Compound; Symmetry; Case; Theory; Result; experiment
RhIrAl; Fmmm; on the lattice of RhCoAl; PBEsol; density of states N(E) averaged over approximately E_F ± 0.2 eV 0.633 states/eV per atom; -
cubic Heusler Mn3Ge; -; -; MN15-L; "density of states N(E) averaged over approximately E_F ± 0.2 eV 0.770 states/eV per atom; average electron speed at the Fermi level 3.708 10⁵ m/s; degree of spin polarisation around E_F -43.89 %; maximum atom-resolved spin moment 3.331 μ_B"; Mn3Ge (hexagonal, P63/mmc): ordered moment = 2 μB (for Mn, neutron diffraction)
Mg3Y4Fe2 intermetallic; P2/m; -; r²SCAN; incompressibility 45 GPa; -
Au4AgSb (gold silver antimonide); Cmmm; -; SG4; density of states N(E) averaged over approximately E_F ± 0.2 eV 0.294 states/eV per atom; -